First-principles data

* SnSi11 (C222), +1.6% biaxial strain in the (001) plane: SevenNet-0 (machine-learned potential) volume 16.6 Å³/atom